Calculated properties

| Crystal | Symmetry | Theory | mh* (harmonic average over directions) [mₑ] |
|---|---|---|---|
| monoclinic Ga1 In3 Se4 | Cm | PBE+D3(BJ) | 0.114 |